crystal, system, theory, remark, "infrared intensity (per cell, field normal to the surface) [km/mol]"
amorphous SiO2 with 4.1 OH per nm², "band of the antisymmetric Si-O stretch of O bonded to two Si (the lower in wavenumber of 2 such; one mode per cell) at the reacting site after the step O-H* + O-SiMe2(NMe2)* → (O)2SiMe2* + HNMe2 (earlier: SiMe2(NMe2)2 binds at O-H and loses NMe2 as HNMe2), 1.5 nm² cell", rev-vdW-DF2, "not checked against measurements; one small patch, and a learned potential made the glass; the product may have lower forms", 4.6